DFT results

With transition-state theory on HSE06-D3(BJ)//r2SCAN+rVV10 (no better than guessing on published processes), we obtain for the initial uptake of HfCl4 after the inhibitor butanethiol (100 Pa; a full layer wherever it stays) on (100)-oriented Cu2O carrying 5.6 OH/nm² in bridge sites (simulating copper's native oxide) relative to an amorphous SiO2 substrate carrying 4.1 OH/nm² (partial pressure of the precursor: 10 Pa) (remark: r2SCAN+rVV10 missed its lab check on sticking probabilities; first steps on ideal surfaces, not a film's selectivity; one patch of a glass that a learned potential made; the slab has a lower form; this approach missed its lab check on selectivity; uptake on oxidised Cu may be too low) a lg of the uptake rate on surface-oxidised Cu relative to that on SiO2, at 150 °C of -43.3, a lg of the uptake rate on surface-oxidised Cu relative to that on SiO2, at 250 °C of -35.8 and a lg of the uptake rate on surface-oxidised Cu relative to that on SiO2, at 350 °C of -30.7.